Hf3Ge3N8 (R-3m) | HSE06 | calculated band gap 2.5 eV
scandium indium aluminum nitride Sc2InAlN4 (Pm) | PBEsol | calculated band gap 1.8 eV
Al5P3Sb2 (R3m) | PBEsol0 | calculated band gap 1.3 eV
strontium lead fluoride SrPbF6 (R-3) | HSE06 | calculated band gap 6.2 eV
MnFe3 intermetallic (Pm-3m) | LDA | calculated band gap 0.0 eV
indium niobium oxide InNbO4 (Pnc2) | DD-PBE0 | calculated band gap 5.2 eV
Ta2Li intermetallic (P21/m), using the Ta2Cu cell parameters | HSE06 | calculated band gap 0.0 eV
TiAl5 intermetallic (Cm) | HSE06 | calculated band gap 0.0 eV
NaCl-type MgSe | PBEsol+D4 | calculated band gap 1.8 eV [measured: MgSe (zincblende, F-43m): band gap = 4.0 eV]
PbTi2O5 (Pmmn) | evGW0@PBEsol | calculated band gap 5.0 eV
GeSi5 (P3m1) | MN15 | calculated band gap 2.3 eV
CsIrTe2 (R-3m), +2.25% uniaxial strain along [0001], other dimensions held | r2SCAN | calculated band gap 1.1 eV
ZrCuIn (P63mc) | HSE12s | calculated band gap 0.0 eV
HfSiC2 (P63mc), external pressure of 2.5 GPa | DD-r2SCANH | calculated band gap 1.8 eV
YZnPO (P4/nmm) | r2SCAN0 | calculated band gap 3.0 eV
scandium indium zinc selenide ScInZnSe3 (Cmcm), +2% (010) biaxial strain, out-of-plane dimension fixed | PBEsol | calculated band gap 1.1 eV
ordered Na0.5Li1.5Se (P-4m2) | HSE06 | calculated band gap 3.9 eV
MgCN2 (R-3m), +1.5% (0001) biaxial strain | HSE12 | calculated band gap 5.6 eV
HgAgCuSiSeTe3 (P1), using the NaAgHgSiSeTe3 cell parameters | HSE06 | calculated band gap 0.8 eV
magnesium vanadium bromide MgV2Br6 (C2/m), using the MgV2Cl6 cell parameters | HISS | calculated band gap 4.5 eV
B2AsSb (P-4m2) | LDA | calculated band gap 0.8 eV
GaTlAg2SSe3 (P1) | r2SCANh | calculated band gap 0.8 eV
AlSiS3 (C2/m) | LMBJ | calculated band gap 2.2 eV
MnAl4 intermetallic (Im-3m), using the MnGa4 cell parameters | HSE06 | calculated band gap 0.0 eV
Ti6PdCd intermetallic (Pm-3) | SCAN+rVV10 | calculated band gap 0.0 eV
InBiSb2S6 (Cm), external pressure of 8 GPa | HSE06+D3(BJ) | calculated band gap 0.9 eV
palladium telluride PdTe2 (Pnnm), using the NiTe2 cell parameters | HSE06 | calculated band gap 0.0 eV [measured: unstrained PdTe2 (C6, P-3m1): band gap = 0 eV (a metal, no gap)]
WMo3Se8 (P-6m2), +1.5% uniaxial strain along [11-20], other dimensions held | AK13 | calculated band gap 1.0 eV
TaMnIrTl intermetallic (F-43m) | HISS | calculated band gap 1.0 eV
Co2NiAl intermetallic (P4/mmm), -3% axial strain along [110] at fixed cross-section | HSE03 | calculated band gap 0.0 eV
cesium silver rhodium chloride Cs2AgRhCl6 (P-3m1) | r2SCAN | calculated band gap 1.7 eV
Zn7S4Se3 (R3m) | HSE06 | calculated band gap 2.6 eV